First-principles data

| compound | theory | remark | Hirshfeld charge on the Ru in the first reactant [e] |
|---|---|---|---|
| gas-phase oxidative addition of H2O to RuCl4 to form RuH(OH)Cl4 | ωB97X-D3(BJ) | a ground state's spin is unsure | 0.51 |